compound & system & method & remark & initial-state indium 1s core-electron binding energy minus its mean value in the film without defects [eV] & defect-induced initial-state shift in the In 1s binding energy of the same atom [eV] \\
\hline
InGaZnO$_4$ (amorphous, low density, 5.53 g/cm³) & In atom (bonded to 4 O; to 5 O without the defect; 2.88 Å from the defect) at an O vacancy (charge 0; the missing O was bonded to 3 In and 1 Zn; nearest metals In at 1.7 Å, Zn at 2.0 Å, In at 2.5 Å, In at 2.9 Å and In at 2.9 Å) & r²SCAN & not checked against measurements; a learned potential made the glass; with the core hole its sign may differ & 0.10 & 0.02 \\